Computed values

A neutral Si vacancy in CoPdSi [P4/nmm] (24-atom cell, from the pure elements) was studied in PET-OMat-S (machine-learned potential), where its E_form equals 3.2 eV.
A sodium-on-silicon substitution (6-fold site) in Pt2Si3 [#194] (1 out of 18) was studied in HSE06, where its substitutional energy equals 0.4 eV.
strontium pyrophosphate [#12] was studied in r2SCAN, where its electron band mass equals 0.51 m_e.
The (100) surface of PdCuIn4 [I422] (6.6 Å film) was studied in EV93, where its calculated energy gap equals 0.0 eV.
Within PBEsol+DMFT, AlVO4 [Cmcm] is found to have a largest paramagnetic-state d-shell local moment at long times of 0.000 μB and a max. d-shell μ_inst of 1.475 μB.
A neutral tellurium antisite on the zinc site (site 2 of 4) in Cd2Zn2Se3Te [#6] (32-atom cell, chemical potentials of the pure elements) was studied in HSE06 (remark: doubtful: it includes the strain energy of another functional's geometry), where its E_form equals 3.5 eV.
Within SOGGA, the (010) surface of TiVO4 [Imm2] (7.5 Å film) is found to have a net spin moment of 0.1 μB per atom.
Within PBEsol, a lithium-on-gallium substitution (9-fold site) in LaPt6Ga4 [#187] (1 out of 12) is found to have a substitutional energy of 0.4 eV.
AuAsS4 [#2] was studied in rVV10, where its G_VRH equals 7.97 GPa, its E_Hill equals 20.85 GPa and its isotropic Poisson ratio (VRH) equals 0.308.
Within rev-vdW-DF2, Sc3In2AlN6 [#38] (remark: doubtful: it includes the strain energy of another functional's geometry) is found to have a ΔHf of -1.1 eV per atom.
Within revTPSS, the (11-20) surface of MgAcReO6 [P312] (7.9 Å film) is found to have an electron affinity of 5.0 eV.
Within HSE06, the (110) surface of RbKNaSb [F-43m] (8.6 Å film) is found to have an electron affinity of 1.7 eV.
Within LDA, a substitutional yttrium dopant in body-centered cubic gold (1 out of 32) is found to have a density of electronic states g(E) within roughly 0.4 eV on either side of the Fermi level of 0.280 states/eV per atom.
Within r2SCAN, a (010) slab of SrPtIn [#62] (slab thickness = 4.5 Å) is found to have an avg. NN distance rNN of 2.752 Å, a vertical distance between the film's topmost and bottommost nuclei of 3.198 Å and a shortest interatomic distance d_min of 2.648 Å.
Within LDA, the (110) surface of YNpSb2 [P4/mmm] (6.1 Å film) is found to have a net spin moment of 1.0 μB per atom.
Bi substituting for Y in Y2Pd9Te [P4/mmm] (1 in 4) was studied in r2SCAN+SOC, where its density of electronic states g(E) within roughly 0.4 eV on either side of the Fermi level equals 0.465 states/eV per atom.